Calculated properties

## Ba8Ti3Nb4O24 in P-3m1, carriers: electrons
HSE06 hybrid DFT results
smallest principal electron effective mass (HSE06, no spin-orbit coupling): 1.06 mₑ
assured electron DOS mass m<sub>de</sub> calculated with the HSE06 hybrid functional neglecting spin–orbit coupling: 1.61 mₑ
electron Fermi surface complexity factor (HSE06, no SOC): 1.0
assured n-type complexity factor calculated with HSE06 neglecting spin-orbit interaction: 1.0
smallest same-k energy spacing of the first and second conduction bands near the band edge in HSE06 without spin-orbit interaction: 0.03 eV
smallest same-k energy difference, up to 5 eV, between the lowest conduction band and the next near the conduction band minimum in HSE06 without spin-orbit interaction: 0.03 eV